First-principles data

When Y4RuIr3 (space group #123) is calculated with r²SCAN, the imaginary dielectric function ε2 (interband only) at 3 eV is 8.7 and the imaginary dielectric function ε2 (interband only) at 5 eV is 12. We ran r²SCAN on YNiIr (space group #74) and found that its second-order elastic constant C44 is 75.5 GPa, its second-order elastic constant C55 is 79.7 GPa and its second-order elastic constant C66 is 52.1 GPa. We ran r²SCAN on RbBi3O4Cl2 (space group #38) and found that its energy above hull (E_hull) is 17 meV per atom, its atomisation energy per atom is 3.67 eV per atom, its mass density is 6.80 g/cm3 and its heat of formation with spin-orbit effects included is -1.381 eV per atom. When CsKPbBr4 (space group #107) is calculated with r2SCAN+rVV10, the formation energy from the elements is -1.5 eV per atom. When VNi2Al3 (space group P4/mmm) is calculated with r²SCAN, the bare Drude plasma energy is 3.64 eV, the smallest principal Drude plasma energy ħω_p is 2.78 eV, the energy of the lowest plasmon mode is 18.27 eV, the quasi-static Q_LSPR (−ε1/ε2) at 633 nm is 0.16, the solar absorptivity of the opaque material is 42 % and the fraction of daylight transmitted by a 10-nm-thick film is 23 %. We ran r²SCAN on Np3As4 (space group #220) and found that its magnitude of the Np spin magnetic moment with spin-orbit coupling is 3.22 μ_B. When Sr8Ge3N4 (space group #9) is calculated with r2SCAN+rVV10, the energy above hull (E_hull) is 0.0 meV per atom, the atomisation energy per atom is 3.93 eV per atom and the mass density is 4.28 g/cm3. When AgAu2Bi2 (space group #127) is calculated with r²SCAN, the electron occupation of the 4d subshell per silver atom is 9.9, the band center ε_4d − EF of occupied Ag states is -4.55 eV, the electron occupation of the 5d subshell per gold atom is 9.7, the band center ε_5d − EF of occupied Au states is -4.72 eV, the electron occupation of the 6s subshell per bismuth atom is 2.0 and the band center ε_6s − EF of occupied Bi states is -11.02 eV. When Ca2Ag4In3 (space group #64) is calculated with r²SCAN, the Ca-site Vzz is 1.35 ×10²¹ V/m², the electric field gradient asymmetry η at the calcium nucleus is 0.05, the Ca NQCC (absolute value) is 1.33 MHz and the highest-frequency Ca NQR line is 0.284 MHz. When Ni4CuN (space group #15) is calculated with r²SCAN, the σ_abs/V for a small spherical nanoparticle in water at λ = 400–700 nm is 18 μm²/μm³ and the σ_abs/V for a small spherical nanoparticle in water at λ = 700–1350 nm is 5.1 μm²/μm³. We ran r²SCAN on La3Cu2AgIn3 (space group #189) (remark: metallic, and in good metals electrons carry most of the heat) and found that its Pugh's ductility index (B/G) is 2.42, its longitudinal sound velocity is 3.60 km/s, its shear wave velocity is 1.86 km/s, its average sound velocity is 2.08 km/s, its θ_Debye is 214 K and its κph,min is 0.48 W/mK. We ran r²SCAN on EuHPO4 (space group #14) and found that its net magnetization is 1.0 μB per atom.